DFT results

a shorted capacitor of wurtzite AlN (0001) between Cu(001) electrodes, 8 cation planes thick, fcc Cu strained to fit the film, abrupt single-domain model, at the interface that the polarization points away from by r2SCAN+rVV10 (remark: not checked against measurements; the electrode is strained by up to 6.4%) → interfacial N–Cu contact density (N in the film, Cu in the electrode) 14.4 per nm², shortest contact distance between film N and electrode Cu atoms 1.93 Å, average N(film)–Cu(electrode) contact distance 2.03 Å, interfacial Al–Cu contact density (Al in the film, Cu in the electrode) 24.0 per nm², shortest contact distance between film Al and electrode Cu atoms 2.62 Å, average Al(film)–Cu(electrode) contact distance 2.87 Å
shorted MIM capacitor with a wurtzite Al0.75Y0.25N(0001) dielectric and Cu(111) electrodes, 8 cation planes thick, ordered alloy with zigzag chains of the rarer cation, fcc Cu strained to fit the film, abrupt single-domain model, at the interface that the polarization points away from by r2SCAN+rVV10 (remark: not checked against measurements) → interfacial N–Cu contact density (N in the film, Cu in the electrode) 18.8 per nm², shortest contact distance between film N and electrode Cu atoms 2.09 Å, average N(film)–Cu(electrode) contact distance 2.16 Å, interfacial Al–Cu contact density (Al in the film, Cu in the electrode) 13.4 per nm², shortest contact distance between film Al and electrode Cu atoms 2.67 Å, average Al(film)–Cu(electrode) contact distance 2.73 Å